Task: estimate the HSE result for a cadmium dopant on a silicon site (Cd<sub>Si</sub>) in 3C-silicon carbide (F-43m).
Answer: minimum Cd–C interatomic distance in charge state -2 2.15 Å and displacement of Cd from the lattice site in charge state -2 0.00 Å